- NiOs2W [P4/mmm, no. 123]: MACE-MPA-0 (machine-learned potential) volume 13.7 Å³ per atom
- Li4Nb4SO7 [Cm], +0.75% biaxial strain in the (001) plane: r2SCAN hole mass (harmonic mean over directions) 0.724 m_e, energy relative to the unstrained cell 0.926 meV/atom, mean in-plane stress, positive in tension 2.344 GPa
- Be4Hg2S3Se3 [P3m1, no. 156]: HSE06 calculated band gap 2.03 eV
- CaFeRaSe6Sr [F-43m, no. 216]: r2SCAN density of states within about 0.2 eV of the Fermi level 0.532 states/eV per atom, spin polarisation near the Fermi level 10.62 %, largest spin moment on one atom 3.115 μB
- Pd3Pt3Rh2 [C222, no. 21]: r2SCAN lattice constant a 5.520 Å, lattice constant b 7.738 Å, lattice constant c 5.534 Å, density 15.60 g/cm³, mean distance to the nearest neighbour 2.748 Å
- Ge4IrRh [P4/mmm, no. 123]: r2SCAN density of states within about 0.2 eV of the Fermi level 0.382 states/eV per atom
- Sc3Si4Zn4 [Immm, no. 71], -1.2% strain applied along the [010] axis: PBEsol density of states within about 0.4 eV of the Fermi level 0.445 states/eV per atom, energy relative to the unstrained cell 1.103 meV/atom, uniaxial stress, positive in tension -1.668 GPa
- NiO [R-3m, no. 166]: HSE06 magnetic moment 0.00 μB per atom
- Al2InN7Sc4 [R-3m, no. 166]: SevenNet-0+D3(BJ) (machine-learned potential) bulk modulus 242 GPa
- Nb4Ti [C2/m, no. 12], -0.8% strain applied along the [100] axis: PBEsol volume 17.3 Å³ per atom
- CdS2Se2Sn3 [R-3m, no. 166]: PBEsol formation energy -0.45 eV per atom
- AsB2P [R3m, no. 160], -1.2% isotropic strain within the (10-10) plane: HSE06 calculated smallest direct gap 3.723 eV, hole mass (harmonic mean over directions) 0.251 m_e